Formula	Symmetry	Method	Result
Au₂Pd₆Zn	C2/m	DFT-r2SCAN	E_form -0.21 eV/atom
CuFe₄Rh₅	P4/mmm	DFT-r2SCAN	magnetization M 1.84 Bohr magnetons per atom
Ti8C3O3N	R-3m	DFT-r2SCAN	plasma energy 3.22 eV; rms Fermi velocity ⟨v_F²⟩^(1/2) 2.96 ×10⁵ m/s; ρ·λ 15.2 ×10⁻¹⁶ Ω m²; lowest Drude plasma frequency 2.55 eV; maximum plasma energy ħω_p 3.50 eV; ρ × λ (best axis) 13.0 ×10⁻¹⁶ Ω m²
C17H40N8O10	C2	r2SCAN+rVV10	density of states effective mass for electrons 4.2 m_e; CB effective density of states at room temperature 2.2e+20 cm^-3; energy difference between the first and second conduction bands 0.12 eV; hole effective mass mh* 34 m_e; hole DOS effective mass 13 m_e; hole effective density of states (Nv) at room temperature 1.2e+21 cm^-3
RhSnYb	P6̄2m	DFT-r2SCAN	maximum ρλ over the transport axes 23.4 ×10⁻¹⁶ Ω m²
AuZn₁₅	P6̄m2	DFT-r2SCAN	imaginary part of the dielectric constant due to interband transitions at 0.5 eV 181; imaginary part of the dielectric constant due to interband transitions at 0.75 eV 44; imaginary part of the dielectric constant due to interband transitions at 1 eV 20; imaginary part of the dielectric constant due to interband transitions at 1.25 eV 23; imaginary part of the dielectric constant due to interband transitions at 1.5 eV 52; imaginary part of the dielectric constant due to interband transitions at 2 eV 46
Rh₂Sn	Pnma	DFT-r2SCAN	absolute value of the spin moment μS at the Rh site (SOC included) 0.18 Bohr magnetons; total spin magnetization with SOC 0.32 μB per formula unit
RbIrTe2	R-3m	r2SCAN+rVV10	E_hull 57 meV per atom; cohesive energy per atom 3.97 eV/atom; mass density 7.66 g/cm^3; E_form (SOC) -0.591 eV/atom